According to HSE06 on r2SCAN geometries, a Zn atom (bonded to 3 O; to 4 O without the defect; 1.70 Å from the defect) at an O vacancy with one H 3.0 Å away (charge -1; as H on metal; the missing O was bonded to 1 Ga and 2 Zn; the metals nearest to the vacant site are Ga at 1.6 Å, Zn at 1.7 Å, Zn at 2.0 Å, Zn at 3.0 Å and Zn at 3.2 Å) in a-In–Ga–Zn–O with cation ratio In:Ga:Zn = 5:1:3 (remark: such values missed their lab check; a learned potential made the glass; it may ionize in a larger cell; metals trap two of the electrons, and in HSE06 such forms are almost never as stable as charge +1) has a ⁶⁷Zn C_Q of -10.7 MHz.

According to HSE06 on r2SCAN+rVV10 geometries, layered hexagonal (held flat) GaN with Li on 4.17% of the cation sites and Nb on 4.17% of the cation sites (stress-free, one quasi-random Ga44Li2Nb2N48 cell) (remark: not checked against measurements) has a total energy difference with respect to the wurtzite phase of 383.9 meV per formula unit.

At the r2SCAN+rVV10 on rev-vdW-DF2 geometries level, an ordered monolayer of C6H6O (R-OH → RO* + ½ H2, R = phenyl) on unmodified tungsten (110) (Γ = 3.54 molecules nm⁻², 1/cell) (remark: not checked against measurements) shows an energy of reaction per attached molecule starting from the unfunctionalised substrate and the gas (negative if downhill) of -2.01 eV and a bare-surface work function Φ0 of 5.01 eV.

According to rev-vdW-DF2 on r2SCAN+rVV10 geometries, the reaction Ge-Ge + HCl → Ge-Cl + H-Ge of one molecule with one Ge-Ge bond in a-GeSe (at one 2.52 Å bond picked as typical, with the attacked Ge bonded to 4 Ge, and the leaving Ge to 2 Se and 2 Ge at angles of 85°, 114° and 120° to the bond) (remark: barely checked against measurements; a learned potential made the glass; other bonds change too; probably about 0.2 eV too low, to judge by coupled cluster on molecules) has an energy of the activated complex relative to the free gas and the bare glass of 1.61 eV and an energy barrier relative to the most stable pre-reaction complex at the bond of 1.02 eV.